r²SCAN+rVV10 gives C6H6N6O3 (P2_1/m, #11) a nitrogen 2p occupation number per atom of 3.0 and a normalized first moment of the occupied N 2p projected density of states about the VBM of -3.96 eV.
DFT (r2SCAN) gives Eu3OsO7 (Cmcm) a N(EF) with SOC of 0.67 per eV per atom.